First-principles data

Eu2AlSbO7 in Imma / r2SCAN / Sb 5s orbital occupancy per atom: 0.7 / occupied Sb 5s band centre relative to the VBM: -8.79 eV / Sb 5p orbital occupancy per atom: 1.1 / occupied Sb 5p band centre relative to the VBM: -5.58 eV / O 2p orbital occupancy per atom: 5.0 / occupied O 2p band centre relative to the VBM: -3.05 eV
BaAuSnTe3 in P2_1/m / r2SCAN+rVV10 / Sn 5p orbital occupancy per atom: 2.0 / Te 5s orbital occupancy per atom: 1.8 / tellurium 5s band centre (filled states only, Fermi level at zero): -11.00 eV / Te 5p orbital occupancy per atom: 4.7 / tellurium 5p band centre (filled states only, Fermi level at zero): -2.32 eV
(H3O)C2O2Cl3·5H2O in P-1 / r2SCAN+rVV10 / Cl 3p orbital occupancy per atom: 5.0 / occupied Cl 3p band centre relative to the VBM: -2.10 eV
Hf6Co23 in Fm-3m / r2SCAN / Hf 5d orbital occupancy per atom: 3.2 / hafnium 5d band centre (filled states only, Fermi level at zero): -2.57 eV / Co 3d orbital occupancy per atom: 7.8 / cobalt 3d band centre (filled states only, Fermi level at zero): -2.80 eV
KGeICl2 in P21/m / r2SCAN+rVV10 / K 3p orbital occupancy per atom: 6.0 / occupied K 3p band centre relative to the VBM: -12.83 eV / Ge 4s orbital occupancy per atom: 1.8 / occupied Ge 4s band centre relative to the VBM: -6.14 eV / Ge 4p orbital occupancy per atom: 1.8 / I 5p orbital occupancy per atom: 5.3
C23H40N2O5 in P1 / r2SCAN+rVV10 / C 2p orbital occupancy per atom: 2.9 / occupied C 2p band centre relative to the VBM: -4.28 eV / H 1s orbital occupancy per atom: 0.7 / occupied H 1s band centre relative to the VBM: -4.85 eV / O 2p orbital occupancy per atom: 4.6 / occupied O 2p band centre relative to the VBM: -3.15 eV
BaSr7Mo8O24 in P2 / r2SCAN+U / Ba 5p orbital occupancy per atom: 5.9 / occupied Ba 5p band centre relative to the VBM: -12.27 eV / Mo 4d orbital occupancy per atom: 3.8 / occupied Mo 4d band centre relative to the VBM: -4.31 eV / O 2p orbital occupancy per atom: 5.1 / occupied O 2p band centre relative to the VBM: -4.22 eV
La2Rh5SnB2 in P4/mbm / r2SCAN / La 5d orbital occupancy per atom: 2.2 / lanthanum 5d band centre (filled states only, Fermi level at zero): -3.49 eV / La 4f orbital occupancy per atom: 0.3 / lanthanum 4f band centre (filled states only, Fermi level at zero): -2.53 eV / Rh 4d orbital occupancy per atom: 8.2 / rhodium 4d band centre (filled states only, Fermi level at zero): -2.88 eV
K3Ta3Si2O13 in P-62m / r2SCAN / K 3p orbital occupancy per atom: 6.0 / occupied K 3p band centre relative to the VBM: -11.55 eV / Ta 5d orbital occupancy per atom: 2.3 / occupied Ta 5d band centre relative to the VBM: -3.67 eV / Si 3p orbital occupancy per atom: 0.9 / occupied Si 3p band centre relative to the VBM: -4.53 eV
NbP in I4_1md / r2SCAN / Nb 4d orbital occupancy per atom: 4.3 / niobium 4d band centre (filled states only, Fermi level at zero): -2.84 eV / P 3p orbital occupancy per atom: 3.5 / phosphorus 3p band centre (filled states only, Fermi level at zero): -3.91 eV
NiAl3 in Cmcm / r2SCAN / Ni 3d orbital occupancy per atom: 8.9 / nickel 3d band centre (filled states only, Fermi level at zero): -2.75 eV / Al 3p orbital occupancy per atom: 2.2 / aluminum 3p band centre (filled states only, Fermi level at zero): -4.21 eV
C7H5Cl6OSb in P2_1/m / r2SCAN+rVV10 / Sb 5s orbital occupancy per atom: 1.2 / occupied Sb 5s band centre relative to the VBM: -10.78 eV / Sb 5p orbital occupancy per atom: 1.4 / occupied Sb 5p band centre relative to the VBM: -4.42 eV / H 1s orbital occupancy per atom: 0.7 / occupied H 1s band centre relative to the VBM: -4.88 eV
NbWMo2 in F-43m / r2SCAN / Nb 4d orbital occupancy per atom: 4.2 / niobium 4d band centre (filled states only, Fermi level at zero): -2.48 eV / W 5d orbital occupancy per atom: 4.9 / tungsten 5d band centre (filled states only, Fermi level at zero): -2.49 eV / Mo 4d orbital occupancy per atom: 5.2 / molybdenum 4d band centre (filled states only, Fermi level at zero): -2.57 eV
Y3Cu3Ga in C2/m / r2SCAN / Ga 4p orbital occupancy per atom: 2.8 / gallium 4p band centre (filled states only, Fermi level at zero): -2.21 eV
NaTl2MoF6 in Fm-3m / r2SCAN+U / F 2p orbital occupancy per atom: 5.6 / occupied F 2p band centre relative to the VBM: -4.16 eV
Y2Cu4Ga3Ge in P-4m2 / r2SCAN / Ga 4p orbital occupancy per atom: 2.6 / gallium 4p band centre (filled states only, Fermi level at zero): -2.82 eV / Ge 4s orbital occupancy per atom: 1.4 / germanium 4s band centre (filled states only, Fermi level at zero): -9.02 eV / Ge 4p orbital occupancy per atom: 3.1 / germanium 4p band centre (filled states only, Fermi level at zero): -3.66 eV
BaTeSe2 in P2/m / r2SCAN+rVV10 / Ba 5p orbital occupancy per atom: 6.0 / occupied Ba 5p band centre relative to the VBM: -13.44 eV / Te 5s orbital occupancy per atom: 2.0 / occupied Te 5s band centre relative to the VBM: -11.07 eV / Te 5p orbital occupancy per atom: 3.8 / occupied Te 5p band centre relative to the VBM: -3.23 eV
UVSe3 in Pnma / r2SCAN / U 6d orbital occupancy per atom: 2.3 / U 5f orbital occupancy per atom: 3.0 / occupied U 5f band centre relative to the VBM: -0.92 eV / V 3d orbital occupancy per atom: 3.8 / occupied V 3d band centre relative to the VBM: -1.51 eV / Se 4p orbital occupancy per atom: 4.5
Sc3MgAg in Cmcm / r2SCAN / Sc 3d orbital occupancy per atom: 1.9 / scandium 3d band centre (filled states only, Fermi level at zero): -1.07 eV / Ag 4d orbital occupancy per atom: 9.7 / silver 4d band centre (filled states only, Fermi level at zero): -5.06 eV
Cu6AuSi2 in C2/m / r2SCAN / Cu 3d orbital occupancy per atom: 9.7 / copper 3d band centre (filled states only, Fermi level at zero): -3.39 eV / Au 5d orbital occupancy per atom: 9.7 / gold 5d band centre (filled states only, Fermi level at zero): -5.17 eV / Si 3p orbital occupancy per atom: 3.5 / silicon 3p band centre (filled states only, Fermi level at zero): -4.27 eV
CsLiSbCl6 in P312 / r2SCAN+rVV10 / Cs 5p orbital occupancy per atom: 6.0 / occupied Cs 5p band centre relative to the VBM: -7.43 eV / Sb 5s orbital occupancy per atom: 1.7 / occupied Sb 5s band centre relative to the VBM: -8.84 eV / Sb 5p orbital occupancy per atom: 2.0 / Cl 3p orbital occupancy per atom: 5.5
Hf2Ta3Ru in P6_3/mmc / r2SCAN / Hf 5d orbital occupancy per atom: 2.9 / hafnium 5d band centre (filled states only, Fermi level at zero): -1.51 eV / Ta 5d orbital occupancy per atom: 4.0 / tantalum 5d band centre (filled states only, Fermi level at zero): -1.94 eV / Ru 4d orbital occupancy per atom: 7.3 / ruthenium 4d band centre (filled states only, Fermi level at zero): -2.88 eV
HfZrFeIr in F-43m / r2SCAN / Ir 5d orbital occupancy per atom: 7.9 / iridium 5d band centre (filled states only, Fermi level at zero): -3.67 eV
BaCaTa2O7 in Immm / r2SCAN / Ba 5p orbital occupancy per atom: 5.9 / occupied Ba 5p band centre relative to the VBM: -10.31 eV / Ta 5d orbital occupancy per atom: 2.4 / occupied Ta 5d band centre relative to the VBM: -3.74 eV / O 2p orbital occupancy per atom: 5.0 / occupied O 2p band centre relative to the VBM: -2.28 eV